| Formula | Symmetry | System | Method | Wavenumber below which modes carry 50% of the heat in a polycrystal with 100 nm grains [cm⁻¹] | Wavenumber below which modes carry 90% of the heat in a polycrystal with 100 nm grains [cm⁻¹] |
|---|---|---|---|---|---|
| Ca₃CoScO₆ | R3̄c, no. 167 | at 600 K | r2SCAN+U | 124 | 353 |
| α-V₂C | - | at 600 K | r2SCAN meta-GGA | 164 | 269 |